With r2SCAN+rVV10, we obtain for the barium aluminum tin oxide BaAl₂SnO₆ (space group P4/mmm) a computed E_gap of 0.00 eV.
Calculations on the V-Ni-Al compound VNi₂Al (space group P4/mmm) with HISS yield a computed E_gap of 0.00 eV. Measurements on VNi2Al (Heusler, Fm-3m) find a band gap of 0 eV (a metal, no gap).